Formula & Symmetry & System & Method & Remark & Mean distance to the closest neighbouring atom [Å] & Vertical distance between the film's topmost and bottommost nuclei [Å] & Minimum nearest-neighbour distance [Å] \\
\hline
LiMnS2 (11-20) & R-3m & d_slab = 7.0 Å & PBE & not the ground state & 2.382 & 5.421 & 2.322 \\